First-principles data

Task: estimate the DFT-PBEsol result for MnFe3PtNi3 in Cm (remark: not the ground state).
Answer: a-axis lattice constant 8.746 Å, cell parameter along the b axis 5.051 Å, cell parameter along the c axis 4.406 Å, crystallographic density Dx 10.74 g/cc, average nearest-neighbor distance 2.481 Å and average nearest-neighbor distance around Mn (CN = 12) 2.535 Å

Q: What does DFT-r2SCAN give for a (100) slab of VWRu (about 8 Å thick, with Os for the outermost Ru)?
A: The work function φ is 4.04 eV.

Task: estimate the DFT-HSE06 result for tetragonal ordered Sn₀.₇₅Si₀.₂₅O₂ in P-4m2.
Answer: theoretical electronic band gap 4.12 eV

Q: What does PET-OMat-S (machine-learned potential) give for a neutral As vacancy in SrAsH in P21/m (48-atom cell, from the pure elements)?
A: The energy of formation is 1.29 eV.

Task: estimate the DFT-PBEsol result for Sn substituting for Mo in Ba2YMoO6 in Fm-3m (1 in 4).
Answer: D(E) averaged from about 0.4 eV below to about 0.4 eV above EF 0.279 states/eV per atom

Q: What does CHGNet 0.3.0+D3(BJ) (machine-learned potential) give for triclinic Rh₆Sn₆SbS₅ in P1 (far pair)?
A: The defect–defect interaction energy (negative if attractive) is -0.030 eV.

Q: What does DFT-HSE06 give for Tl substituting for Al (site 2 of 2) in La5InAl4 in P4/mmm (1 in 16)?
A: The D(E) averaged from about 0.4 eV below to about 0.4 eV above EF is 0.333 states/eV per atom.

Q: What does optPBE-vdW give for a (010) slab of TlCdSb (about 10 Å thick)?
A: The VBM depth below vacuum is 4.24 eV.

Task: estimate the MACE-MPA-0 (machine-learned potential) result for a neutral N interstitial in HgSb2 in P-3m1 (27-atom cell, Sb-rich).
Answer: energy of formation 1.66 eV

Q: What does PBEsol+DMFT give for orthorhombic ordered W₀.₅Mo₀.₅S₀.₅Se₁.₅ in Pmm2?
A: The maximum PM-phase persistent d-shell moment is 0.067 Bohr magnetons and the largest instantaneous d-shell magnetic moment is 1.750 Bohr magnetons.

Task: estimate the AM05 result for a (10-10)-oriented trigonal Ti₄Nb₃Pt₂ surface in P-3m1 (7.7 Å film) (remark: doubtful: it includes the strain energy of another functional's geometry).
Answer: surface energy 2.73 J/m²

Q: What does DFT-PBEsol give for a (010)-oriented monoclinic Ba₂SiO₂S₂ surface in P2₁/m (12.1 Å film)?
A: The surface energy is 0.49 J/m².

Q: What does DFT (LDA) give for monoclinic ordered AlP₀.₄As₀.₆ in C2?
A: The directionally averaged hole effective mass (harmonic mean) is 0.274 mₑ.

Task: estimate the HSEsol result for a (11-20)-oriented rhombohedral ordered K₀.₈Na₀.₂At surface in R-3m (10.0 Å film) (remark: doubtful: it includes the strain energy of another functional's geometry).
Answer: surface energy 0.17 J/m²

Task: estimate the DFT-HSE06 result for a (10-10)-oriented trigonal Sc₂ZrN₃ surface in P-3m1 (8.3 Å film).
Answer: theoretical electronic band gap 0.00 eV

Task: estimate the DFT-PBEsol result for a neutral interstitial H atom in monoclinic Pd₇Cu₃ in C2/m (30-atom cell).
Answer: D(E) averaged from about 0.4 eV below to about 0.4 eV above EF 0.992 states/eV per atom